short-circuited Ni(111)/wurtzite Al0.67Sc0.33N(0001)/Ni(111) capacitor, 8 cation planes thick, ordered alloy with zigzag chains of the minority cation, fcc Ni strained to the film, abrupt single-domain model, at the interface the polarization points toward by r²SCAN+rVV10 (remark: not checked against measurements) -> areal density of contacts from the film's Sc to the electrode's Ni 16.9 per nm², shortest length of contacts from the film's Sc to the electrode's Ni 2.56 Å, mean length of contacts from the film's Sc to the electrode's Ni 3.04 Å